DFT results

We ran HSE06 on Co2Ni2GeSi3 (space group Fmm2) and found that its net magnetic moment is 0.15 μB/atom.

We ran OFR2 on Ba2SrRuO5 (space group Immm) and found that its net magnetic moment is 0.07 μB/atom.

When In4Hf3O12 (space group P1) is calculated with HSE06, the onset of strong absorption (10 per μm) is 5.367 eV, the reflectance at 589 nm is 11.32 %, the refractive index at 589 nm is 2.014, the extinction coefficient at 589 nm is 0.000, the refractive index at 193 nm is 2.527 and the extinction coefficient at 193 nm is 0.486.

When Zr3Ir2Cu (space group Cmmm) is calculated with PBEsol (remark: doubtful: it relaxed to a cell whose proportions differ from the given one's by over 8%), the volume is 17.2 Å³/atom.

When a (110)-oriented surface of Cs2CrF6 (space group Fm-3m) (6.3 Å film) is calculated with BLYP, the net magnetic moment is 0.22 μB/atom.

We ran vdW-DF3-opt1 on a (101)-oriented surface of Y5Sc4In4 (space group I4/m) (8.8 Å film) (remark: doubtful: it includes the strain energy of another functional's geometry) and found that its surface energy is 1.31 J/m2.

When Si substituting for N (site 1 of 5) in Ga2Al2BN5 (space group Imm2) (20% Si) is calculated with LDA, the calculated gap between filled and empty levels is 0.000 eV.

We ran r2SCAN on CoRhNi6Cu6 (space group Pm) and found that its net magnetic moment is 0.48 μB/atom.

We ran r2SCAN+rVV10 on V_Pt (q = 0) (site 4 of 5) in MnPt14Pd (space group P4/mmm) (32-atom cell, from the pure elements) and found that its formation energy is 1.31 eV.

We ran rVV10 on ZrVSe4 (space group P2/m) and found that its density of states within about 0.4 eV of the Fermi level is 0.558 states/eV per atom, its spin polarisation near the Fermi level is 68.74 % and its largest spin moment on one atom is 1.259 μB.

We ran r2SCAN on V_Fe (q = 0) in GdFe2B2 (space group I4/mmm) (25-atom cell) and found that its density of states within about 0.4 eV of the Fermi level is 0.620 states/eV per atom, its spin polarisation near the Fermi level is -31.05 %, its net spin moment of the cell is 42.99 μB and its largest spin moment on one atom is 6.830 μB.

When BaIn4Sb2 (space group C2/m) is calculated with PBEsol, the lattice constant a is 11.91 Å, the lattice constant b is 5.088 Å and the lattice constant c is 8.938 Å.

We ran PBEsol on Nb substituting for U in UB2 (space group P6/mmm) (1 in 12) and found that its density of states within about 0.4 eV of the Fermi level is 0.899 states/eV per atom.

We ran r2SCAN on a sheet of ZrSeTe (space group P21/m) (2 layers) and found that its electron affinity is 5.09 eV.

We ran r2SCAN on Ir_V in D022 VPt3 (12.5% Ir) and found that its density of states within about 0.4 eV of the Fermi level is 0.847 states/eV per atom, its spin polarisation near the Fermi level is 28.06 %, its net spin moment of the cell is 6.208 μB and its largest spin moment on one atom is 1.492 μB.

When TaV4S8 (space group C2/m) is calculated with r2SCAN, the mean distance from V to its 6 nearest neighbours is 2.438 Å and the mean distance from Ta to its 6 nearest neighbours is 2.471 Å.

We ran vdW-DF2 on the (101) surface of Pt4Sn (space group I4/m) (10.2 Å film) (remark: doubtful: it includes the strain energy of another functional's geometry) and found that its surface energy is 0.84 J/m2.

When a (100)-oriented surface of Pt8Al (space group I4/mmm) (4.1 Å film) is calculated with HSEsol, the density of states within about 0.2 eV of the Fermi level is 0.845 states/eV per atom.

When a (101)-oriented surface of CaTaIr (space group P4/nmm) (11.2 Å film) is calculated with PBEsol, the density of states within about 0.2 eV of the Fermi level is 0.941 states/eV per atom.

When the (10-10) surface of IrRhPd (space group P-3m1) (7.0 Å film) is calculated with HSE06 (remark: doubtful: it includes the strain energy of another functional's geometry), the surface energy is 2.31 J/m2.

When a (100)-oriented surface of AlBP2 (space group Pmn21) (8.6 Å film) is calculated with PBEsol, the ionization energy is 5.30 eV.

When Au_Ni (site 7 of 9) in Mn2Fe2Co3Ni9 (space group Pmm2) (11.1% Au) is calculated with HSE06 (remark: doubtful: the cell isn't fully relaxed), the density of states within about 0.4 eV of the Fermi level is 0.249 states/eV per atom, the spin polarisation near the Fermi level is -25.15 %, the net spin moment of the cell is 26.43 μB and the largest spin moment on one atom is 4.057 μB.

We ran LDA on a two-dimensional (2D) nanosheet of As2O3 (space group C2) (3 layers) and found that its ionization energy is 6.04 eV.

We ran HSE06 on a (100)-oriented surface of Pt2Sn (space group I4/mmm) (7.8 Å film) and found that its work function is 4.82 eV.